Calculations on triclinic Fe3(P2O7)2 (space group P1) with r2SCAN+U shifted to the HSE06 gap yield a refractive index at long wavelengths of 1.75, an electronic permittivity of 3.05, a refractive index at 589 nm of 1.75, a birefringence at long wavelengths of 0.125, a birefringence at 589 nm of 0.136 and an onset of direct absorption at 1 per μm of 1.59 eV.
Calculations on monoclinic Ti3Pd7 (space group C2/m) with r2SCAN yield a nearest neighbours (Ti–Pd) of 2.68 Å.
Calculations on tetragonal BaRuRhP2 (space group I-4m2) with r2SCAN yield an interband ε2 (3 eV) of 11 and an interband ε2 (5 eV) of 7.7.
Calculations on cubic KTO with r2SCAN yield a distance to the next valence band of 0.00 eV.